Simulation summary

Crystal & Space group & Case & Functional & Remark & Result \\
\hline
CoPtAl$_2$ & P2$_1$, #4 & - & DFT-r2SCAN & - & ΔH$_f$ -0.75 eV atom⁻¹ \\
Ge3C & Imm2 & (100) surface, 9.3 Å film & DFT-PBEsol & - & surface energy per unit area -0.03 J m-2 \\
Mg$_5$S$_4$Se & I4/mmm, #139 & - & SG4 & without LO-TO splitting & maximum zone-center phonon frequency (no LO-TO splitting) 349 cm⁻¹ \\
HfAu$_4$Ga & Cmmm, #65 & (100) face, 7.3-Å-thick slab & HSE12s & doubtful: it includes the strain energy of another functional's geometry & surface energy per unit area 1.09 J m-2 \\
InAlP2 & Aem2 & neutral Al interstitial, 32-atom cell, from the pure elements & DFT-PBEsol & - & E$_f$ 3.07 eV \\
Y$_2$Cu$_2$Te & P-6m2, #187 & - & DFT-r2SCAN & - & density of states within about 0.4 eV of the Fermi energy 0.580 states/eV per atom \\
AgCu & R-3m, #166 & - & PET-MAD-S 1.6 (machine-learned potential) & - & ΔH$_f$ 0.14 eV atom⁻¹ \\
SrRu$_2$GeP & I4mm, #107 & Ca substituting for Sr, with 11.1% calcium & r2SCAN+D3(BJ)-ATM & - & density of states within about 0.4 eV of the Fermi energy 0.428 states/eV per atom \\
beta-WB & Cmcm & C substituting for B, 1 in 14 & SOGGA & - & substitution energy E$_{sub}$ 2.76 eV \\
VCo$_4$Ga$_3$ & - & (100)-oriented film, approximately 8 Å thick, {110} in cubic notation, with iridium replacing the outermost cobalt & DFT-PBEsol & - & electron work function 4.76 eV \\
Mg2TiO4 & P4122 & Sc substituting for Ti, 1 in 4 & DFT-r2SCAN & - & total spin moment per cell 1 μ_B; largest atomic spin magnetic moment 0.207 μ_B \\
Ba$_2$CaTcO$_6$ & I4/m, #87 & - & DFT-PBEsol & - & density of states within about 0.4 eV of the Fermi energy 0.508 states/eV per atom \\
AuCu$_2$In$_4$ & C2/m, #12 & (100) face, 7.1-Å-thick slab & r2SCAN+SOC & - & density of states within about 0.2 eV of the Fermi energy 0.320 states/eV per atom \\
Ta$_2$Cr$_3$Mn & Cmmm, #65 & - & mBEEF & doubtful: it includes the strain energy of another functional's geometry & mixing enthalpy with respect to Cmmm Cr$_5$Mn and Cmmm Ta$_5$Mn 38.43 meV per atom \\
Mg$_3$IrCu$_2$ & P-3m1, #164 & neutral missing Mg atom (next to 7 Cu, 1 Ir and 6 Mg), 48-atom cell, chemical potentials of the pure elements & DFT-HSE06 & doubtful: it includes the strain energy of another functional's geometry & E$_f$ 1.21 eV \\
FeRh$_2$Al$_3$ & P4/mmm, #123 & - & DFT-PBEsol & - & unit-cell parameter a 2.924 Å; cell length c 8.803 Å; crystallographic density D$_x$ 7.561 g/cm3; average nearest-neighbor distance 2.510 Å; closest atom–atom distance 2.466 Å \\